First-principles data

Within r2SCAN-D4//ωB97X-D3(BJ), gaseous IrH(CH3O)Cl3 (remark: the singlet is spin-contaminated, so the true gap may be twice this; strong spin-orbit coupling is left out) is found to have an energy of the singlet relative to the triplet of 15.5 kJ/mol.
Within PBE0-D3(BJ)//ωB97X-D3(BJ), gaseous Mo(SiHCl2)I3 (remark: the singlet is spin-contaminated, so the true gap may be twice this) is found to have an energy of the singlet relative to the triplet of 33.3 kJ/mol.
Within r2SCAN-D4//ωB97X-D3(BJ), gaseous Ni(CH3CH(CH3)O)(acac) (acac: acetylacetonate) (remark: the singlet is spin-contaminated, so the true gap may be twice this) is found to have an energy of the singlet relative to the triplet of 26.0 kJ/mol.
gaseous RuH2Cl2 was studied in ωB97M-V//ωB97X-D3(BJ) (remark: the singlet is spin-contaminated, so the true gap may be twice this), where its energy of the singlet relative to the triplet equals 35.6 kJ/mol.